DFT results

With PBEsol, we obtain for Y5C [R-3m] a cell volume per atom of 26.7 A^3/atom.